According to HSE06, Sr2SiF8 [C2/m, #12] has a distance from silicon to the closest atom in its first coordination shell of 1.654 Å and a longest Si bond length in the first coordination shell of 1.719 Å.